{"compound": "AgAu₂Pd₄", "space_group": "P1, triclinic", "system": "V_Ag× center (next to 2 Ag, 2 Au and 8 Pd), 28-atom cell", "method": "r²SCAN", "electronic DOS in a window of about ±0.4 eV centered on the Fermi energy [states/eV per atom]": 1.050}
{"compound": "Ni4CuIn", "space_group": "F-43m", "system": "neutral In vacancy, 24-atom cell", "method": "WC", "remark": "not the ground state; doubtful", "electronic DOS in a window of about ±0.4 eV centered on the Fermi energy [states/eV per atom]": 1.065}
{"compound": "In5N3P2", "space_group": "Cm", "system": "Hg substituting for In (site 3 of 5), 1 in 15", "method": "BEEF-vdW", "electronic DOS in a window of about ±0.4 eV centered on the Fermi energy [states/eV per atom]": 0.138}
{"compound": "Ti₃Se₂", "space_group": "I4/mmm, tetragonal", "method": "r²SCAN+D3(BJ)", "cell parameter a [angstrom]": 3.349, "c-axis length [angstrom]": 16.27}
{"compound": "MgPb6S7", "space_group": "C2/m", "method": "GGA-PBEsol", "speed of sound (shear waves, polycrystal) [km s⁻¹]": 2.058, "Debye temperature derived from elastic moduli [K]": 234.3}
{"compound": "Cu₂MgGeSe₄(100) surface", "space_group": "I-42m, tetragonal", "system": "14.3 Å film", "method": "r²SCAN", "conduction band minimum below the vacuum level [eV]": 5.21}
{"compound": "WMoGe₂Si₂", "space_group": "Amm2, orthorhombic", "method": "PET-OMAD-S (machine-learned potential)", "cell volume per atom [A^3/atom]": 14.1}
{"compound": "CaCl2", "space_group": "P42/mnm", "method": "HSE", "cell parameter a [angstrom]": 6.429, "c-axis length [angstrom]": 4.189, "calculated density [g cm⁻³]": 2.129, "average nearest-neighbor distance ⟨d_NN⟩ [angstrom]": 2.751, "shortest interatomic distance [angstrom]": 2.751, "experiment": "CaCl2 (hydrophilite, Pnnm): density = 2.15 g/cm³"}
{"compound": "Ba2PN3", "space_group": "P-1", "method": "MACE-MPA-0+D3(BJ) (machine-learned potential)", "Voigt–Reuss–Hill shear modulus [GPa]": 28.49, "Young's modulus E in the Hill approximation [GPa]": 76.06, "Hill-averaged Poisson ratio": 0.335, "polycrystalline P-wave velocity [km s⁻¹]": 4.503, "speed of sound (shear waves, polycrystal) [km s⁻¹]": 2.244, "Debye temperature derived from elastic moduli [K]": 291.5}
{"compound": "CoTeBr", "space_group": "Pmmn, orthorhombic", "system": "ultrathin sheet, 2 layers", "method": "PBEsol+DMFT", "maximum long-time d-shell magnetic moment in the paramagnetic phase [Bohr magnetons]": 0.225, "highest instantaneous on-site magnetic moment of the d electrons [Bohr magnetons]": 1.374, "mass enhancement m*/m": 1.671}
{"compound": "Ti₅As₃", "space_group": "P6₃/mcm, hexagonal", "system": "V_Ti× center (5-fold site), 32-atom cell", "method": "HSE", "electronic DOS in a window of about ±0.4 eV centered on the Fermi energy [states/eV per atom]": 0.525}
{"compound": "WSn3S5Se3", "space_group": "Cm", "system": "neutral W interstitial, 24-atom cell, from the pure elements", "method": "HSE", "remark": "doubtful: it includes the strain energy of another functional's geometry", "formation energy E_f [eV]": -0.46}
{"compound": "YFe2Ge2", "space_group": "I4/mmm", "system": "Al substituting for Fe, 1 in 10", "method": "HSE", "remark": "doubtful: it includes the strain energy of another functional's geometry", "energy of substitution [eV]": -5.17}
{"compound": "Al₂PdFe₂B₂(100) surface", "space_group": "Cmmm, orthorhombic", "system": "7.2 Å film", "method": "r²SCAN", "γ_surf [J/m^2]": 2.52}
{"compound": "Cu₃PtYLa₃", "space_group": "Pmm2, orthorhombic", "method": "r²SCAN", "electronic DOS in a window of about ±0.4 eV centered on the Fermi energy [states/eV per atom]": 0.820, "Voigt–Reuss–Hill shear modulus [GPa]": 13.16, "Young's modulus E in the Hill approximation [GPa]": 36.74, "energy relative to the composition-weighted average of Y₄PtCu₃ and La₄PtCu₃ in their Pmm2 forms [meV atom⁻¹]": 7.788, "Hill-averaged Poisson ratio": 0.396, "polycrystalline P-wave velocity [km s⁻¹]": 3.168}
{"compound": "BaSi₂", "system": "(010)-oriented film, about 8 Å thick, with La for the outermost Ba", "method": "HSE", "electronic DOS in a window of about ±0.2 eV centered on the Fermi energy [states/eV per atom]": 0.229}
{"compound": "Au5Cu", "space_group": "Cmmm", "method": "r²SCAN", "cell parameter a [angstrom]": 4.001, "length of lattice vector b [angstrom]": 12.10, "c-axis length [angstrom]": 4.118, "calculated density [g cm⁻³]": 17.46, "average nearest-neighbor distance ⟨d_NN⟩ [angstrom]": 2.799, "shortest interatomic distance [angstrom]": 2.784}
{"compound": "Sn₂Zn₂Rb₃Cs", "space_group": "Pm, monoclinic", "system": "Li_Zn center, 1 in 8", "method": "HSE", "remark": "doubtful: it includes the strain energy of another functional's geometry", "energy of substitution [eV]": 0.45}
{"compound": "AgYCaS₃", "space_group": "P2₁/m, monoclinic", "method": "HSE", "cell parameter a [angstrom]": 7.374, "length of lattice vector b [angstrom]": 3.940, "c-axis length [angstrom]": 9.551, "calculated density [g cm⁻³]": 4.132, "average nearest-neighbor distance ⟨d_NN⟩ [angstrom]": 2.647, "conventional unit cell angle β [°]": 105.3}
{"compound": "ReSrBa₂O₆", "space_group": "R-3, rhombohedral", "system": "V_Ba× center, 30-atom cell", "method": "r²SCAN+rVV10", "total spin magnetic moment of the cell [Bohr magnetons]": 0.917, "largest atomic spin magnetic moment [Bohr magnetons]": 0.306}
{"compound": "Sc2CoSnO6", "space_group": "R3", "system": "neutral O vacancy (site 2 of 2), 40-atom cell, from the pure elements", "method": "HSE", "remark": "doubtful: it includes the strain energy of another functional's geometry", "formation energy E_f [eV]": 5.14}
{"compound": "V₃Ti₂Si₄(010) surface", "space_group": "P2₁/c, monoclinic", "system": "12.8 Å film", "method": "GGA-PBEsol", "electronic DOS in a window of about ±0.2 eV centered on the Fermi energy [states/eV per atom]": 0.657}
{"compound": "Bi₂CaO₄", "space_group": "R-3m, rhombohedral", "method": "sX-LDA", "calculated bandgap [eV]": 2.83}
{"compound": "Li₂TeCl₆", "space_group": "P-31m, trigonal", "method": "SevenNet-0+D3(BJ) (machine-learned potential)", "Voigt–Reuss–Hill shear modulus [GPa]": 8.50, "Young's modulus E in the Hill approximation [GPa]": 21.59, "elastic stiffness constant C11 [GPa]": 41.01, "elastic stiffness constant C12 [GPa]": 13.77, "elastic stiffness constant C13 [GPa]": 5.88, "elastic stiffness constant C33 [GPa]": 19.50}
{"compound": "AlGa₂Ru₃(100) surface", "space_group": "Cmmm, orthorhombic", "system": "8.4 Å film", "method": "r²SCAN", "electronic DOS in a window of about ±0.2 eV centered on the Fermi energy [states/eV per atom]": 0.949}
{"compound": "ZnCaSbH(11-20) surface", "space_group": "R-3m, rhombohedral", "system": "4.3 Å film", "method": "HISS+SOC", "calculated bandgap [eV]": 2.60}
{"compound": "Ga₄NP₃", "space_group": "Pmm2, orthorhombic", "system": "Se_P center (site 2 of 2), 1 in 12", "method": "HSE", "calculated widest band gap in the vicinity of the Fermi level [eV]": 0.696, "calculated energy gap between occupied and unoccupied states [eV]": 0.000}
{"compound": "Y₂CBr₂", "space_group": "R-3m, rhombohedral", "system": "ultrathin sheet, 1 layer", "method": "TASK", "E_vac − E_VBM [eV]": 5.90}
{"compound": "Sc₂C", "space_group": "P-3m1, trigonal", "method": "v2-sregTM", "electronic DOS in a window of about ±0.4 eV centered on the Fermi energy [states/eV per atom]": 0.792}
{"compound": "Sc₅CN₄(001) surface", "space_group": "I4/m, tetragonal", "system": "9.0 Å film", "method": "GGA-PBEsol", "γ_surf [J/m^2]": 1.39}
{"compound": "MnAg₃P₂O₈", "space_group": "P-1, triclinic", "system": "Oᵢ× center, 42-atom cell", "method": "r²SCAN", "largest atomic spin magnetic moment [Bohr magnetons]": 3.484}
{"compound": "Ta2WMoO11", "space_group": "R3m", "system": "Zr substituting for Ta (site 2 of 2), 1 in 4", "method": "rVV10", "energy of substitution [eV]": 1.07}